DFT results

the transition state of the gas-phase protolysis Ir(C2H4)2Cp + HCOOH → Ir(C2H4)2(HCOO) + CpH (singlet-state reaction) was studied in ωB97X-D3(BJ), where its forming H–C bond length equals 1.43 Å and its Mayer bond order between the bond-forming H and C atoms equals 0.46.
the gas-phase addition reaction of RuO4 with HCHO giving RuO2(HCOO)(OH) was studied in ωB97X-D3(BJ), where its interatomic distance of the former H–C bond in the product equals 3.58 Å, its MBO of the broken H–C bond in the product equals 0.00, its interatomic distance R(H-O) of the newly created bond in the product equals 0.97 Å, its Mayer's bond order for the new hydrogen-oxygen bond in the reaction product equals 0.94, its interatomic distance R(C-O) of the newly created bond in the product equals 1.20 Å and its Mayer's bond order for the new carbon-oxygen bond in the reaction product equals 1.90.
Within ωB97X-D3(BJ), the transition state for the protolysis reaction Al(CH3)3 + (CH3)3CNH2 → Al((CH3)3CNH)(CH3)2 + CH4 in the gas phase (singlet-state reaction) is found to have a forming H–C bond length of 1.42 Å and a Mayer bond order between the bond-forming H and C atoms of 0.46.
the reactant complex of the gas-phase reaction Hf(CH3O)3Cp + SiH3NHSiH3 → Hf(N(SiH3)2)(CH3O)3 + CpH (singlet; second reactant: a molecular model of an imide bridge; surface modeled: silicon nitride) was studied in ωB97X-D3(BJ), where its H–C separation for the bond created by the reaction equals 2.98 Å and its H-C MBO (bond formed on reaction) equals 0.00.